Calculated properties

Formula	Space group	System	Functional	Remark	Result
Ga7BN8	Cm	electrons	HSE06 with spin–orbit coupling	-	Seebeck coefficient at 300 K (doping 1e+18 per cm³) -315 μV/K; Seebeck coefficient at 300 K (doping 1e+19 per cm³) -138 μV/K; Seebeck coefficient at 300 K (doping 1e+20 per cm³) -37 μV/K
orthorhombic Ca2Sn	Pnma	CB electrons	r²SCAN with spin–orbit coupling	The undoped crystal's own electrons and holes change the coefficient by 10 μV/K or more up to 10¹⁹ per cm³ at 600 K and up to 10²⁰ at 900 K, and the second set's often at heavier doping and lower temperature too. Those values hang on the gap, and on giving electrons and holes the same relaxation time. r2SCAN usually makes a gap too narrow. HSE06 gives these bands a gap of 0.37 eV	highest power factor over relaxation time (300 K) 12 ×10¹⁰ W/(m K² s); highest power factor over relaxation time (600 K) 31 ×10¹⁰ W/(m K² s); highest power factor over relaxation time (900 K) 50 ×10¹⁰ W/(m K² s)